First-principles data

clean (110) surface of tantalum, surface Ta atom (bonded to 10 Ta, and to 2 C and Mo of the adsorbate; level with the adsorbate-free surface's top heavy atom; one of 2 alike) beside intact adsorbed Mo(CO)6, coverage 0.81 × 10¹⁴ cm⁻² by r2SCAN+rVV10 => min. Ta-Ta bond distance 2.79 Å, max. Ta-Ta bond distance 3.55 Å, Ta–C bond length to the adsorbate 2.10 Å, Ta–Mo bond length to the adsorbate 2.76 Å